compound & symmetry & case & method & remark & result \\
\hline
orthorhombic MgPb$_{4}$SeTe$_{4}$ & Imm2, #44 & on the lattice of MgHg4SeTe4 & r²SCAN & - & mean distance to the nearest neighbour 2.761 Å; mean distance from the Pb site to its 4 nearest neighbours 2.896 Å \\
tetragonal Al$_{3}$Rh$_{2}$Ti & P4/mmm, #123 & -0.75% biaxial strain in the (001) plane & r²SCAN & - & strain normal to the (001) plane 1.065 % \\
delafossite silver aluminate & R-3m, #166 & +1.6% biaxial strain in the (10-10) plane & r2SCAN+D4 & - & static permittivity 10.2 \\
cubic HfNiPtZn & F-43m, #216 & +2% biaxial strain in the (111) plane & PET-OMat-S (machine-learned potential) & - & lowest optical phonon at the zone centre (negative if imaginary) 79.49 cm⁻¹ \\
Ba4Ge3O10 & I4/mmm & - & GW (G₀W₀@PBEsol) & - & computed smallest direct gap 2.059 eV \\
orthorhombic Ca$_{2}$SnTe$_{3}$ & Immm, #71 & -1% uniaxial strain along [010] & LDA & - & energy relative to the unstrained cell 1.166 meV/atom; uniaxial stress, positive in tension -1.249 GPa \\
orthorhombic AuW & Cmme, #67 & - & PBEsol & - & energy of formation 0.22 eV per atom \\
Lu4C3 & I-43d & - & SevenNet-l3i5 (machine-learned potential) & - & bulk modulus 114 GPa \\
hexagonal C$_{4}$Ti$_{3}$Zr & P-6m2, #187 & - & rSCAN & doubtful: it includes the strain energy of another functional's geometry & energy of formation -0.84 eV per atom \\
cubic HgSn$_{8}$Zn$_{3}$ & Pm-3m, #221 & - & LDA & - & lowest optical phonon at the zone centre (negative if imaginary) 34.61 cm⁻¹ \\
triclinic Al$_{2}$Ga$_{2}$Se$_{5}$Te & P1, #1 & - & PBEsol & - & bulk modulus 29 GPa \\
tetragonal AuSnSrZn$_{2}$ & I4mm, #107 & - & r²SCAN & - & computed band gap 0.00 eV \\
tetragonal O$_{4}$PbZr & I-4m2, #119 & - & DD-RSH-CAM & - & computed smallest direct gap 4.323 eV \\
PtCd5 & P-62m & on the lattice of PtAg5 & MS2 & - & density of states within about 0.2 eV of the Fermi level 0.262 states/eV per atom \\
MgZr2Ti & P4/mmm & - & OFR2 & - & volume 21.1 Å³ per atom \\
AgCuHfSe3 & Cmcm & - & PET-OMat-S (machine-learned potential) & without LO-TO splitting & top optical phonon 202 cm⁻¹ \\